Computed values

At the vdW-DF3-opt1 level, AuCu₆Zn (P4/mmm) shows a density of states within about 0.2 eV of the Fermi level of 0.264 states/eV per atom.
At the r2SCAN+rVV10 level, BaIrSiO₆ (P312) (+2% strain applied along the [112̄0] axis) shows a density of states within about 0.2 eV of the Fermi level of 0.207 states/eV per atom, a spin polarisation near the Fermi level of 61.74 %, a largest spin moment on one atom of 1.246 μB, an energy relative to the unstrained cell of 2.672 meV/atom and a uniaxial stress, positive in tension of 3.137 GPa.
At the LDA (VWN) level, Au₄Ag₂ZnCd (I4/mmm) (+3% strain applied along the [110] axis) shows a density of states within about 0.2 eV of the Fermi level of 0.298 states/eV per atom.
According to r2SCAN+D3(BJ), Au2AgIn (P4/mmm) has a density of states within about 0.2 eV of the Fermi level of 0.307 states/eV per atom and a mean Fermi velocity of 11.30 10⁵ m/s.
At the SOGGA level, rutile VO₂ (P4₂/mnm) shows a density of states within about 0.2 eV of the Fermi level of 0.503 states/eV per atom, a spin polarisation near the Fermi level of 80.74 % and a largest spin moment on one atom of 1.011 μB.
According to HISS, CaYIr₂Ga (Imm2) (applied [001]–[100] shear of +1.5%) has a density of states within about 0.2 eV of the Fermi level of 0.390 states/eV per atom, an energy relative to the unstrained cell of 0.658 meV/atom and a shear stress of 0.703 GPa.
According to GGA-PBEsol, KLu₂FeS₆ (R3̄) has a density of states within about 0.2 eV of the Fermi level of 0.655 states/eV per atom, a spin polarisation near the Fermi level of -42.74 % and a largest spin moment on one atom of 1.873 μB.
According to GGA-PBEsol, TiPt₄Al (Cmmm) (in the TiCu₄Al lattice) has a density of states within about 0.2 eV of the Fermi level of 0.587 states/eV per atom.
According to DFT-LDA, trigonal BaSi₂ has a density of states within about 0.2 eV of the Fermi level of 0.363 states/eV per atom and a mean Fermi velocity of 5.945 10⁵ m/s.
According to mBEEF, Ta₂TiNi (P4mm) has a density of states within about 0.2 eV of the Fermi level of 0.865 states/eV per atom and a mean Fermi velocity of 2.119 10⁵ m/s.
According to HSE, SrZn2Ge2 (C2/m) has a density of states within about 0.2 eV of the Fermi level of 0.069 states/eV per atom.
According to TASK, C54 TiGe₂ (-0.5% strain applied along the [001] axis) has a density of states within about 0.2 eV of the Fermi level of 0.303 states/eV per atom.